Computed values

rSCAN predicts that the (110) face of fluorite-type cobalt disilicide [Fm3̄m, #225] (thickness t = 9.4 Å) has a density of states N(E) averaged over approximately E_F ± 0.2 eV of 0.539 states/eV per atom.